| compound | system | method | remark | log10 of the backward rate constant in s⁻¹ (300 °C, per site at unit coverages) |
|---|---|---|---|---|
| reaction HCOOH* → HCO* + OH* on Ru(10-15) precovered with 1.2 dmbd per nm² | 1.69 nm² cell, dmbd: 2,3-dimethylbutadiene | harmonic transition-state theory on rev-vdW-DF2 | this method missed its lab check on clean surfaces' barriers | -0.9 |
| the reaction cyclo[CH(SiH2)CHCHCHCH]* → cyclo[CH(SiH)CHCHCHCH]* + H* on Si/Ti-terminated C54-TiSi2(131) (axes a < b < c) | - | harmonic transition-state theory on rev-vdW-DF2 | this method missed its lab check on barriers | 7.4 |